Computed values

Aurivillius-phase SrBi2Ta2O9 [Cmc21], Ir on Bi's site by r²SCAN -> minimum Ir–O interatomic distance in charge state 0 1.95 Å, Ir displacement from the ideal lattice site, charge state 0 0.47 Å, minimum Ir–O interatomic distance in charge state -1 1.98 Å, Ir displacement from the ideal lattice site, charge state -1 0.92 Å, minimum Ir–O interatomic distance in charge state -2 2.05 Å, Ir displacement from the ideal lattice site, charge state -2 1.09 Å